Calculated properties

Within PET-OMat-S (machine-learned potential), ordered Ge0.75Sn0.25Te [I-42m, tetragonal] (on the lattice of Cd3SnTe4) is found to have a lowest optical phonon frequency at Γ (imaginary shown as negative) of -50.84 cm^-1. Within PBEsol, CdZnOS [P4/nmm, tetragonal] (remark: without LO-TO splitting) is found to have a maximum zone-center phonon frequency (no LO-TO splitting) of 573 cm^-1. TaW2CN2 [Amm2, orthorhombic] was studied in PBEsol, where its enthalpy of formation equals -0.55 eV per atom. Within PBEsol, Ti5VC6 [P-3m1] is found to have a volume of 9.7 Å³/atom. LiCuGa2Se2S2 [C2, monoclinic] (-1.2% biaxial strain in the (010) plane) was studied in HSE06, where its computed direct gap Eg,dir equals 2.549 eV, its energy relative to the unstrained structure equals 1.328 meV atom⁻¹ and its mean in-plane stress (negative in compression) equals -0.862 GPa. Within GLLB-SC, YMoN3 [Ama2, orthorhombic] (+0.75% biaxial strain in the (010) plane) is found to have a computed energy band gap of 2.14 eV. ZrNbV2Ge2 [P4mm, tetragonal] was studied in PET-OMAD-S (machine-learned potential), where its lowest optical phonon frequency at Γ (imaginary shown as negative) equals 106.7 cm^-1. Ti3TaSi2 [Cmmm] was studied in SevenNet-l3i5 (machine-learned potential), where its modulus of rigidity (Hill average) equals 37.48 GPa, its Hill Young's modulus EH equals 103.2 GPa, its Poisson's ratio (Hill) equals 0.377, its longitudinal wave velocity of the polycrystalline aggregate equals 5.306 km/s, its speed of sound (shear waves, polycrystal) equals 2.356 km/s and its θD^el equals 316.8 K.